PET-OMat-S (machine-learned potential) run on SnPb3S3Se (space group Pmmm) (remark: doubtful: the cell and its end members may not have kept one structure) finished: mixing energy relative to Pb4S3Se and Sn4S3Se in the Pmmm structure = 3.580 meV per atom